Computed values

Compound & Space group & Theory & Result & experimental value \\
\hline
orthorhombic Ba4Pd2HfO8 & Immm, No. 71 & DFT-HSE06 & calculated least direct gap 2.22 eV; calculated band gap with spin-orbit coupling 1.75 eV; density 7.27 g/cm³; energy above competing phases 29 meV/atom & - \\
CaPtSiO5 & P-1 & DFT-HSE06 & calculated least direct gap 2.56 eV & - \\
triclinic Y5AlTiSi5O21 & P1, No. 1 & PBE0 & calculated least direct gap 6.67 eV; density 3.98 g/cm³; energy above competing phases 36 meV/atom & - \\
orthorhombic GeIrO4 & Cmmm, No. 65 & DFT-HSE06 & calculated least direct gap 1.11 eV; density 9.12 g/cm³; energy above competing phases 71 meV/atom & - \\
γ-Ge3N4 & Fd-3m, No. 227 & r²SCANh & calculated least direct gap 3.47 eV; calculated band gap with spin-orbit coupling 3.41 eV; density 6.64 g/cm³; energy above competing phases 118 meV/atom & density 6.57 g/cm³ (γ, spinel) \\
orthorhombic Pb2ZnSi2O7 & Fddd, No. 70 & DFT-HSE06 & calculated least direct gap 4.56 eV & - \\
orthorhombic CdBeSe2 & Pna2_1, No. 33 & DFT-HSE06 & calculated least direct gap 2.82 eV & - \\
cubic RaBaGaTaO6 & F-43m, No. 216 & DFT-HSE06 & calculated least direct gap 5.55 eV; calculated band gap with spin-orbit coupling 5.37 eV & - \\